DFT-LDA predicts that monoclinic (P21/c) HfO2 with Zr on 50% of the cation sites (stress-free, one quasi-random Hf16Zr16O64 cell) (remark: not checked against measurements) has a mean optical permittivity of 5.14.
DFT-LDA predicts that ZrO₂:Al (Pca2₁, 18.8% cation-site substitution, 4.69% of O sites vacant for charge balance) (unstressed, disorder represented by a single Zr₂₆Al₆O₆₁ quasirandom cell) (remark: not checked against measurements; the polar phase is strongly distorted) has a mean optical permittivity of 5.09.
hybrid DFT (HSE06) gives monoclinic (P21/c) ZrO2 with Sc on 6.25% of the cation sites and Mo on 3.12% of the cation sites (stress-free, one quasi-random Zr29Sc2MoO64 cell) (remark: not checked against measurements) a mean optical permittivity of 4.57.
DFT-LDA gives Si-substituted ZrO₂ with the tetragonal P42/nmc structure and an Si cation fraction of 6.25% (epitaxial constraint: polar phase (001), biaxial strain -1%, orientation of lowest energy for this phase, 1 SQS, Zr₃₀Si₂O₆₄) (remark: not checked against measurements) a mean optical permittivity of 5.41.
r2SCAN+rVV10 gives Hf₀.₅Zr₀.₅O₂, tetragonal, S.G. P42/nmc, cation sites 6.25% La and 6.25% P (unstressed, disorder represented by a single Hf₁₄Zr₁₄La₂P₂O₆₄ quasirandom cell) (remark: not checked against measurements; the tetragonal cell is distorted, and is tetragonal only on average; the cell is held, and may deform if free) a mean optical permittivity of 4.74.
DFT (r2SCAN) gives (Ge, Ti) co-doped monoclinic Hf₀.₅Zr₀.₅O₂ (P21/c) with 6.25% Ge and 6.25% Ti on the cation sites (unstressed, disorder represented by a single Hf₁₄Zr₁₄Ge₂Ti₂O₆₄ quasirandom cell) (remark: not checked against measurements) a mean optical permittivity of 4.79.
DFT-LDA gives polar orthorhombic (Pca21) ZrO2 with Y on 6.25% of the cation sites, Ge on 3.12% of the cation sites and compensating vacancies on 1.56% of the O sites (stress-free, one quasi-random Zr29Y2GeO63 cell) (remark: not checked against measurements) a mean optical permittivity of 5.37.
r2SCAN+rVV10 predicts that monoclinic (P21/c) HfO2 with Sn on 3.12% of the cation sites (stress-free, one quasi-random Hf31SnO64 cell) (remark: not checked against measurements) has a mean optical permittivity of 4.58.
DFT (r2SCAN) gives tetragonal HfO₂ in P42/nmc with Al at 12.5% and Ti at 6.25% of the cation sites and O vacancies at 3.12% of the O sites for charge neutrality (unstressed, disorder represented by a single Hf₂₆Al₄Ti₂O₆₂ quasirandom cell) (remark: not checked against measurements; the tetragonal cell is distorted, and is tetragonal only on average) a mean optical permittivity of 4.56.
hybrid DFT (HSE06) predicts that Y-substituted HfO₂ in the monoclinic P21/c structure (12.5% of cation sites, filled layer by layer in adjacent planes normal to the polar phase's c axis) with charge-balancing vacancies on 3.12% of the O sublattice (unstrained Hf₂₈Y₄O₆₂ supercell) (remark: not checked against measurements) has a mean optical permittivity of 4.16.
DFT (r2SCAN) gives layer-doped t-ZrO₂ (P42/nmc, Si cation fraction 12.5%, adjacent cation planes parallel to the polar phase's bc plane filled in succession) (unstrained Zr₂₈Si₄O₆₄ supercell) (remark: not checked against measurements; the tetragonal cell is distorted, and is tetragonal only on average) a mean optical permittivity of 4.82.
DFT (PBEsol) gives polar orthorhombic (Pca21) HfO2 with Te on 12.5% of the cation sites (stress-free, one quasi-random Hf28Te4O64 cell) (remark: not checked against measurements) a mean optical permittivity of 5.48.
hybrid DFT (HSE06) gives tetragonal (P42/nmc) Hf0.5Zr0.5O2 with Ba on 6.25% of the cation sites and compensating vacancies on 3.12% of the O sites (stress-free, one quasi-random Hf15Zr15Ba2O62 cell) (remark: not checked against measurements; the tetragonal cell is distorted, and is tetragonal only on average) a mean optical permittivity of 4.49.
DFT (r2SCAN) gives monoclinic (P21/c) HfO2 with In on 6.25% of the cation sites and Ta on 6.25% of the cation sites (stress-free, one quasi-random Hf28In2Ta2O64 cell) (remark: not checked against measurements) a mean optical permittivity of 4.60.
r2SCAN+rVV10 predicts that tetragonal (P42/nmc) Hf0.5Zr0.5O2 with In on 6.25% of the cation sites and Ta on 6.25% of the cation sites (stress-free, one quasi-random Hf14Zr14In2Ta2O64 cell) (remark: not checked against measurements) has a mean optical permittivity of 4.94.
r2SCAN+rVV10 gives P21/c HfO₂ co-doped with 12.5% Y and 6.25% Ce on the cation sublattice, charge-compensated by vacancies on 3.12% of O sites (unstressed, disorder represented by a single Hf₂₆Y₄Ce₂O₆₂ quasirandom cell) (remark: not checked against measurements) a mean optical permittivity of 4.56.
DFT (PBEsol) predicts that Hf₀.₅Zr₀.₅O₂:Lu (Pca2₁, 6.25% cation-site substitution, 1.56% of O sites vacant for charge balance) (unstressed, disorder represented by a single Hf₁₅Zr₁₅Lu₂O₆₃ quasirandom cell) (remark: not checked against measurements) has a mean optical permittivity of 5.25.
DFT-LDA gives silicon-doped tetragonal HfO₂ (P42/nmc) with 6.25% of cation sites taken by Si and 3.12% of O sites empty without charge compensation (unstressed, disorder represented by a single Hf₃₀Si₂O₆₂ quasirandom cell) (remark: not checked against measurements; the tetragonal cell is distorted, and is tetragonal only on average; the cell is held, and may deform if free) a mean optical permittivity of 5.56.
DFT (r2SCAN) gives tetragonal (P42/nmc) Hf₀.₅Zr₀.₅O₂:Ba with Ba at a cation-site fraction of 3.12% and compensating V_O at an O-site fraction of 1.56% (epitaxial constraint: polar phase (001), biaxial strain -1%, orientation of lowest energy for this phase, 1 SQS, Zr₁₆Hf₁₅BaO₆₃) (remark: not checked against measurements; the tetragonal cell is distorted, and is tetragonal only on average) a mean optical permittivity of 4.87.
DFT-LDA gives tetragonal (P42/nmc) Hf₀.₅Zr₀.₅O₂:Dy with Dy at a cation-site fraction of 18.8% and compensating V_O at an O-site fraction of 4.69% (unstressed, disorder represented by a single Hf₁₃Zr₁₃Dy₆O₆₁ quasirandom cell) (remark: not checked against measurements; the tetragonal cell is distorted, and is tetragonal only on average; nearer to cubic than to tetragonal) a mean optical permittivity of 5.18.
r2SCAN+rVV10 gives HfO₂:Er (Pca2₁, 6.25% cation-site substitution, 1.56% of O sites vacant for charge balance) (unstressed, disorder represented by a single Hf₃₀Er₂O₆₃ quasirandom cell) (remark: not checked against measurements) a mean optical permittivity of 4.67.
DFT (PBEsol) predicts that tetragonal (P42/nmc) HfO2 with Gd on 3.12% of the cation sites, Sc on 3.12% of the cation sites and compensating vacancies on 1.56% of the O sites (stress-free, one quasi-random Hf30GdScO63 cell) (remark: not checked against measurements; the tetragonal cell is distorted, and is tetragonal only on average) has a mean optical permittivity of 5.09.
r2SCAN+rVV10 gives tetragonal (P42/nmc) Hf₀.₅Zr₀.₅O₂ with uncompensated O vacancies on 1.56% of the O sites (epitaxial constraint: polar phase (111), biaxial strain -2%, orientation of lowest energy for this phase, 1 SQS, Hf₁₆Zr₁₆O₆₃) (remark: not checked against measurements; the tetragonal cell is distorted, and is tetragonal only on average) a mean optical permittivity of 4.98.
DFT-LDA gives polar orthorhombic (Pca21) Hf0.5Zr0.5O2 with Te on 6.25% of the cation sites (stress-free, one quasi-random Hf15Zr15Te2O64 cell) (remark: not checked against measurements) a mean optical permittivity of 5.50.